Formula; System; Theory; Result
transition state in the aqueous oxidation of the Ge-Sn bond of GeH2(OH)-SnH3 (a cluster model of GeSn) by HO2⁻; "3 further explicit waters, etchant at 1 mol/L, one-step oxidation; at this point: Ge-O forms, Sn-O forms, Ge-Sn breaks, O-O breaks and H transfer"; ωB97M-V/SMD//B3LYP-D4; "Ge-Sn WBO (bond to leaving group) 0.62; IAO partial charge of the central Ge 0.85 e; q_IAO(leaving Sn) 0.34 e; Wiberg bond index of the forming Ge–O bond 0.58"
the second transition state in the aqueous cleavage of the Ge-Sn bond of GeH2(OH)-SnH3 (a cluster model of GeSn) by HF; "3 further explicit waters, etchant at 1 mol/L, associative path; at this point: Ge-Sn breaks and H transfer"; ωB97M-V/SMD//B3LYP-D4; "Ge-Sn WBO (bond to leaving group) 0.14; IAO partial charge of the central Ge 1.21 e; q_IAO(leaving Sn) -0.12 e"